{"compound": "SrHN", "space_group": "Cmcm, orthorhombic", "method": "MACE-MPA-0 (machine-learned potential)", "volume [Å³/atom]": 15.3}
{"compound": "La2Ag3In", "space_group": "Cm, monoclinic", "method": "PET-OMat-S (machine-learned potential)", "remark": "without LO-TO splitting", "top optical phonon [cm-1]": 147}
{"compound": "WGeSi", "space_group": "I4mm, tetragonal", "method": "HISS", "lowest optical phonon at the zone centre (negative if imaginary) [cm⁻¹]": 190.5}
{"compound": "FeCo2Pb", "space_group": "Fm-3m", "method": "r2SCAN meta-GGA", "density [g/cm³]": 11.29, "mean distance to the nearest neighbour [Å]": 2.631, "lattice constant a [Å]": 6.075, "mean distance from the Pb site to its 8 nearest neighbours [Å]": 2.631}
{"compound": "Ca4Sn2Se7S", "space_group": "Pm, monoclinic", "method": "HSE06 hybrid DFT", "mean distance from S to its 5 nearest neighbours [Å]": 2.794, "mean distance from Se to its 5 nearest neighbours [Å]": 2.950}
{"compound": "Mg5CdPt4Au2", "space_group": "I4/mmm, tetragonal", "system": "P = 10 GPa", "method": "r²SCAN+rVV10", "density of states within about 0.4 eV of the Fermi level [states/eV per atom]": 0.218}
{"compound": "LuRu2", "space_group": "Fd-3m", "method": "SevenNet-l3i5 (machine-learned potential)", "shear modulus (Hill average) [GPa]": 30.51, "Young's modulus (Hill average) [GPa]": 86.35, "elastic constant C11 [GPa]": 189.2, "elastic constant C12 [GPa]": 159.9, "elastic constant C44 [GPa]": 49.67, "Poisson's ratio (Hill average)": 0.415}
{"compound": "MgBe2Se3", "space_group": "Cc, monoclinic", "method": "DFT (PBEsol)", "volume [Å³/atom]": 19.6}
{"compound": "Ag4Zn2Si2Se3S5", "space_group": "P1", "method": "DFT (PBEsol)", "volume [Å³/atom]": 21.4}
{"compound": "AgIr7", "space_group": "P4/mmm, tetragonal", "system": "biaxially strained by -1.5% in the (110) plane", "method": "DFT (PBEsol)", "remark": "without LO-TO splitting", "top optical phonon [cm-1]": 220}
{"compound": "Zn4SSe3", "space_group": "Pmmm, orthorhombic", "method": "PET-MAD-S 1.6 (machine-learned potential)", "volume [Å³/atom]": 18.1}
{"compound": "COTe", "space_group": "R3m, rhombohedral", "method": "rev-vdW-DF2", "calculated band gap [eV]": 2.59}